Computed values

1. ordoñezite (zinc antimonate): r²SCAN's bands fitted to HSE06's (with spin-orbit coupling) input bandgap (HSE06+SOC) 2.77 eV
2. AlAuGeTe4 (space group No. 82), temperature: 600, bands: hse06, carriers: holes, doping: 19: r²SCAN's bands fitted to HSE06's (with spin-orbit coupling) input bandgap (HSE06+SOC) 0.50 eV
3. Ga2Te5 (digallium pentatelluride) (space group No. 12), temperature: 600, bands: hse06, carriers: holes, doping: 19: r²SCAN's bands fitted to HSE06's (with spin-orbit coupling) input bandgap (HSE06+SOC) 0.79 eV
4. KInSb4 (space group Pnma), temperature: 600, bands: hse06, carriers: electrons, doping: 19: r²SCAN's bands fitted to HSE06's (with spin-orbit coupling) input bandgap (HSE06+SOC) 0.58 eV